DFT results

| crystal | space group | case | measured | theory | remark | electron effective mass [m0] |
|---|---|---|---|---|---|---|
| ordered Ba0.5Sr0.5TiO3 | #123 | +4.5% shear, axes [110] and [001] | - | GLLB-SC | doubtful: the result may have an error that comes from the set-up or the analysis | 0.77 |
| CrOBr | - | sheet | - | r2SCAN meta-GGA | - | 1.16 |
| GeSi2 | #164 | - | - | rSCAN | - | 0.28 |
| ordered Sc0.875In0.125N | #12 | +0.75% [010] uniaxial strain | - | DFT-LDA | - | 0.27 |
| ordered InAl0.5Ga0.5O3 | #146 | - | - | GGA-PBEsol | - | 0.23 |
| MgZn2S3 | Imm2 | - | - | mBJ | - | 0.30 |
| spinel Ni2GeO4 | - | - | - | GGA-PBEsol | - | 0.73 |
| ordered Ge0.5Si0.5O2 | #5 | +1.5% [100] uniaxial strain | - | GGA-PBE | - | 0.60 |
| Rb2SnBrClI4 | #107 | - | - | r2SCAN meta-GGA | - | 0.31 |
| Hf3Si3N8 | R3 | - | - | GGA-PBE | - | 0.91 |
| AuAlTi2O6 | #25 | - | - | GGA-PBE | - | 3.06 |
| Mg3Zn2O5 | C2/m | +1.5% uniaxial strain along [001] | - | GGA-PBE | - | 0.28 |
| Cs3RbLi2In2F12 | R3m | - | - | r2SCAN meta-GGA | - | 0.70 |
| 8H-SiC | - | +0.75% [11-20] uniaxial strain | unstrained SiC (6H, P63mc): electron mass = 0.69 m_e | GFN1-xTB (tight binding) | doubtful | 0.54 |
| KLaHfTiO6 | #25 | +2.4% biaxial strain parallel to (100), zero out-of-plane strain | - | GGA-PBEsol | - | 1.54 |
| B3PAsSb | #44 | - | - | GGA-PBEsol | - | 0.32 |